According to RPBE at r²SCAN's lattice, the complex formed by substitutional Be on the Ga site and substitutional Ca on the Ga site in β-gallium oxide (q = 0, at one 6-coordinate Ga site and one 4-coordinate Ga site, point group C1) has an average Be–O bond length over 2 bonds to the defect Be of 1.569 Å and an O-O bond distance at the defect site of 1.521 Å.